DFT (PBEsol) run on GeSi3O8 in C2, -1% biaxial strain in the (001) plane finished: hole effective mass (harmonic mean over directions) = 2.416 m_0, strain energy per atom = 0.711 meV per atom, average in-plane stress (σxx + σyy)/2 (tensile > 0) = -0.524 GPa
PW91 run on Sn₂GeSi₃N₈ in #6 (remark: doubtful) finished: hole effective mass (harmonic mean over directions) = 1.608 m_0
vdW-DF-cx run on Pb₅CdS₆ in #35 (remark: doubtful: the gap is so narrow that the bands may be inverted) finished: hole effective mass (harmonic mean over directions) = 0.263 m_0
GFN1-xTB (tight binding) run on B₃N₂P in #44 (remark: doubtful) finished: hole effective mass (harmonic mean over directions) = 0.474 m_0
DFT (PBE) run on TaSbO₅ in #6 finished: hole effective mass (harmonic mean over directions) = 2.037 m_0
DFT (LDA) run on Ge2SiN4 in P21/m, +1% biaxial strain in the (001) plane finished: hole effective mass (harmonic mean over directions) = 1.253 m_0, strain energy per atom = 2.701 meV per atom, average in-plane stress (σxx + σyy)/2 (tensile > 0) = 3.878 GPa
DFT (r2SCAN) run on monoclinic NaOH, +2.25% biaxial strain in the (010) plane, other dimensions held (remark: doubtful) finished: hole effective mass (harmonic mean over directions) = 1.476 m_0
DFT (r2SCAN) run on HfAl₂BaO₆ in #123 (remark: doubtful) finished: hole effective mass (harmonic mean over directions) = 2.205 m_0
DFT (PBEsol) run on Ca₂OF₂ in #65, at 1.5 GPa (remark: doubtful) finished: hole effective mass (harmonic mean over directions) = 2.512 m_0
DFT (PBE) run on beta-AlGaO₃ in #12 finished: hole effective mass (harmonic mean over directions) = 4.308 m_0
PBE+D3 run on Zn₂CdMgO₄ in #44 (remark: doubtful: the gap is so narrow that the bands may be inverted) finished: hole effective mass (harmonic mean over directions) = 0.972 m_0
r2SCAN+rVV10 run on HgSO₄ in #216 (remark: doubtful) finished: hole effective mass (harmonic mean over directions) = 5.936 m_0
DFT (PBEsol) run on GaAl₂In₂N₅ in #5 finished: hole effective mass (harmonic mean over directions) = 0.468 m_0
DFT (r2SCAN) run on MnSe2O6 in P21/c, +3% uniaxial strain along [001] (remark: doubtful) finished: hole effective mass (harmonic mean over directions) = 3.283 m_0
rev-vdW-DF2 run on PbSnBr₄ in #10 finished: hole effective mass (harmonic mean over directions) = 0.933 m_0
DFT (PBEsol) run on SnGe₂N₄ in #74, -2% biaxial strain in the (001) plane (remark: doubtful) finished: hole effective mass (harmonic mean over directions) = 1.161 m_0
DFT (PBE) run on TiSiO₄ in #5, +2% biaxial strain in the (001) plane, other dimensions held (remark: doubtful) finished: hole effective mass (harmonic mean over directions) = 1.855 m_0
DFT (PBEsol) run on cubic perovskite TaKO₃, -1.2% biaxial strain in the (001) plane (remark: doubtful) finished: hole effective mass (harmonic mean over directions) = 1.429 m_0
DFT (r2SCAN) run on ScInN2 in R-3m finished: hole effective mass (harmonic mean over directions) = 0.430 m_0
r2SCAN+rVV10 run on Sc₂F₃Cl₃ in #187, on the lattice of Lu2F3Cl3 finished: hole effective mass (harmonic mean over directions) = 2.568 m_0
DFT (r2SCAN) run on rock salt AgCl in #225 finished: hole effective mass (harmonic mean over directions) = 0.709 m_0
RPBE run on ScSi₂TaO₈ in #82 finished: hole effective mass (harmonic mean over directions) = 1.579 m_0
DFT (LDA) run on trigonal Se, -2.25% uniaxial strain along [11-20] finished: hole effective mass (harmonic mean over directions) = 0.219 m_0 [experimental value: unstrained Se (trigonal, P3121): hole mass 1.4 m_e (density-of-states)]
BLYP run on KNbO3 in Pm-3m (remark: doubtful) finished: hole effective mass (harmonic mean over directions) = 1.536 m_0
DFT (r2SCAN) run on MgCdZnO3 in Cm, +0.5% biaxial strain in the (001) plane (remark: doubtful) finished: hole effective mass (harmonic mean over directions) = 0.839 m_0
DFT (r2SCAN) run on GaScN₂ in #156 finished: hole effective mass (harmonic mean over directions) = 0.728 m_0
DFT (LDA) run on In₃Se₂S in #8 finished: hole effective mass (harmonic mean over directions) = 0.112 m_0
optB88-vdW run on AuYNa₂Cl₆ in #225 finished: hole effective mass (harmonic mean over directions) = 0.789 m_0
r2SCAN+D4 run on Mg3CdZn2Te6 in P3m1 finished: hole effective mass (harmonic mean over directions) = 0.404 m_0
DFT (PBEsol) run on Li₂PBiO₆ in #146 (remark: doubtful) finished: hole effective mass (harmonic mean over directions) = 3.283 m_0
DFT (PBE) run on Ga₂SeS, freestanding sheet (remark: doubtful) finished: hole effective mass (harmonic mean over directions) = 2.243 m_0
DFT (PBEsol) run on TiZrSn₂O₆ in #123 finished: hole effective mass (harmonic mean over directions) = 0.344 m_0